Computed values

Q: What does PET-OMat-S (machine-learned potential) give for BaAu2SnS4 [I222]?
A: The min. optical phonon freq. at Γ (imag. as negative) is 34.23 cm-1.

Q: What does PET-OMat-S (machine-learned potential) give for Al5InAs6 [P-31m] (-3% [1-100] uniaxial strain, lateral dimensions fixed)?
A: The min. optical phonon freq. at Γ (imag. as negative) is 63.16 cm-1.

Task: estimate the HSE06 hybrid DFT result for La2RhNiB2N2 [P-4m2].
Answer: min. optical phonon freq. at Γ (imag. as negative) 114.9 cm-1

Q: What does HISS+SOC give for VGe2 [I4/mmm]?
A: The min. optical phonon freq. at Γ (imag. as negative) is 166.6 cm-1.

Q: What does DFT (PBEsol) give for BaPt3 [R-3m] (-4.5% uniaxial strain along [11-20], other dimensions held)?
A: The min. optical phonon freq. at Γ (imag. as negative) is 36.47 cm-1.

Q: What does HSE06 hybrid DFT give for BaZnO2 [P3121]?
A: The min. optical phonon freq. at Γ (imag. as negative) is 70.83 cm-1.

Task: estimate the BEEF-vdW result for RuRhGa2 [P4/mmm].
Answer: min. optical phonon freq. at Γ (imag. as negative) 88.11 cm-1

Task: estimate the r2SCAN meta-GGA result for CaScAu2Ga2 [P-3m1] (P = 2 GPa).
Answer: min. optical phonon freq. at Γ (imag. as negative) 69.05 cm-1

Q: What does DFT (PBEsol) give for TaRh2Al [P4/mmm] (on the lattice of WRh2Al)?
A: The min. optical phonon freq. at Γ (imag. as negative) is 140.7 cm-1.

Task: estimate the HSE06 hybrid DFT result for AlIn2AuO6 [P-1].
Answer: min. optical phonon freq. at Γ (imag. as negative) 88.39 cm-1

Task: estimate the DFT (PBEsol) result for Cs2TiBr4Cl2 [I4/mmm] (in the Rb2TiBr4Cl2 lattice).
Answer: min. optical phonon freq. at Γ (imag. as negative) 32.99 cm-1, mean clamped-ion dielectric constant 4.157 and static refractive index n(0) averaged over directions 2.039

Task: estimate the HSE12s result for RbTlCuAuI4 [C2] (+1% [100] uniaxial strain, lateral dimensions fixed).
Answer: min. optical phonon freq. at Γ (imag. as negative) 19.37 cm-1

Task: estimate the PET-MAD-S 1.6 (machine-learned potential) result for MoAg2 [R-3m].
Answer: min. optical phonon freq. at Γ (imag. as negative) 36.80 cm-1

Q: What does PET-OMAD-S (machine-learned potential) give for Zr3Pt2RhZn3 [P-62m]?
A: The min. optical phonon freq. at Γ (imag. as negative) is 93.07 cm-1.

Q: What does r2SCAN meta-GGA give for Cs2CoS2F [P-3m1] (uniaxial [0001] strain of +1.5%)?
A: The min. optical phonon freq. at Γ (imag. as negative) is 47.42 cm-1, the mean clamped-ion dielectric constant is 6.785 and the static refractive index n(0) averaged over directions is 2.605.

Task: estimate the vdW-DF3-opt1 result for V2Se [P4/nmm].
Answer: min. optical phonon freq. at Γ (imag. as negative) 48.12 cm-1

Task: estimate the DFT (PBEsol) result for ZnGa2STe2Se [P1] ((100) in-plane biaxial strain of +0.8%).
Answer: min. optical phonon freq. at Γ (imag. as negative) 63.50 cm-1

Task: estimate the PET-OMAD-S+D3(BJ) (machine-learned potential) result for MgCd7SSe7 [P3m1].
Answer: min. optical phonon freq. at Γ (imag. as negative) 15.04 cm-1

Task: estimate the DFT (PBEsol) result for AcHgO6I [P312] ((0001) in-plane biaxial strain of -1.5%).
Answer: min. optical phonon freq. at Γ (imag. as negative) -37.47 cm-1, mean clamped-ion dielectric constant 4.217, static refractive index n(0) averaged over directions 2.053 and birefringence (ne − no) -0.128

Task: estimate the DFT (PBEsol) result for Zr4Si2CN [P-3m1] ((0001) in-plane biaxial strain of -1.5%).
Answer: min. optical phonon freq. at Γ (imag. as negative) 86.78 cm-1

Task: estimate the DFT (PBEsol) result for ordered Mg0.2Zn0.8S [R3m].
Answer: min. optical phonon freq. at Γ (imag. as negative) 44.22 cm-1, mean clamped-ion dielectric constant 5.641, average lattice thermal conductivity at 300 K 18.78 W/(m·K), 300 K lattice thermal conductivity (LTC) transverse to the c axis 21.45 W/(m·K), isotropic average of the lattice thermal conductivity tensor at 300 K in the absence of isotopic disorder 19.91 W/(m·K) and static refractive index n(0) averaged over directions 2.375

Q: What does DFT (PBEsol) give for NiGaSb [R-3m]?
A: The min. optical phonon freq. at Γ (imag. as negative) is 70.21 cm-1, the basal-plane ρe-ph at 300 K is 15.18 μΩ·cm, the c-axis electron-phonon resistivity at 300 K is 14.81 μΩ·cm, the electron-phonon coupling strength λ is 0.429 and the electronic mean free path ℓ at 300 K is 8.261 nm.

Task: estimate the SevenNet-0 (machine-learned potential) result for Co5Ni [P4/mmm] (in the Rh5Ni lattice).
Answer: min. optical phonon freq. at Γ (imag. as negative) -52.74 cm-1

Q: What does PET-MAD-S 1.6 (machine-learned potential) give for ordered Sn0.1Si0.4Ge0.5 [R3m]?
A: The min. optical phonon freq. at Γ (imag. as negative) is 41.94 cm-1.